Computed values

* TeO2 (C2/c), Se substituting for Te, 1 in 8: PET-MAD-S 1.6 (machine-learned potential) (remark: doubtful: it includes the strain energy of another functional's geometry) substitutional energy 1.2 eV
* LaNi4In6 (I-42m), (100) surface, 10.0 Å film: HSE06 WF 4.2 eV